First-principles data

| formula | space group | functional | remark | net magnetic moment [μB per atom] |
|---|---|---|---|---|
| SmTmO3 | No. 62 | r²SCAN+rVV10 | 4f moments left out | 0.0 |
| BaMn2O4 | P21/c | r²SCAN+rVV10 | - | 0.0 |
| BaGa2Ge2O8 | No. 15 | r²SCAN | - | 0.0 |
| Zr6CN2 | No. 136 | r²SCAN | - | 0.0 |
| Sn5SbTe4 | No. 166 | r²SCAN+rVV10 | - | 0.0 |
| BaMg5As4 | No. 164 | r²SCAN | - | 0.0 |
| Ca3Pt2Cu | No. 62 | r²SCAN | - | 0.0 |
| TlSbP2S6 | P21 | r²SCAN+rVV10 | - | 0.0 |
| ZnTe | F-43m | r²SCAN+rVV10 | - | 0.0 |
| Sr15SnNb8O24N8 | No. 8 | r²SCAN | - | 0.0 |
| Mg2GeSiN4 | No. 31 | r²SCANh | - | 0.0 |
| CsCuS4 | No. 19 | r²SCAN | - | 0.0 |
| GdRh2Zn | No. 123 | r²SCAN | the magnetic order is undecided | 0.0 |
| TiRh2Sn2 | No. 164 | r²SCAN | - | 0.0 |
| KGaSi2O6 | No. 88 | r²SCAN+rVV10 | - | 0.0 |
| CuSnPSe | No. 160 | r²SCAN+rVV10 | - | 0.0 |